DFT results

r2SCAN gives Fe₂F₅ (P2/m) an energy of formation of -2.45 eV/atom.
HSEsol gives ZnTe (P6₄22) an energy of formation of -0.44 eV/atom. In experiments on ZnTe (F-43m), the formation enthalpy is -30 kcal/mol (298 K).
r2SCAN+U predicts that MgMo₂O₇ (R3̄m) has an energy of formation of -2.18 eV/atom.
r2SCAN gives Sr₂CoFeO₆ (P4/mmm) an energy of formation of -2.12 eV/atom.
r2SCAN+U predicts that Mn₃Si₃B₂O₁₂ (Ia3̄d) has an energy of formation of -2.27 eV/atom.
r2SCAN predicts that Ni₃Ga₃Ge₄ (I4mm) has an energy of formation of -0.10 eV/atom.
r2SCAN gives KVO2 (I-42d) an energy of formation of -2.24 eV/atom.
PBE predicts that Cs₂Ga₂Se₅ (C2/c) has an energy of formation of -0.89 eV/atom.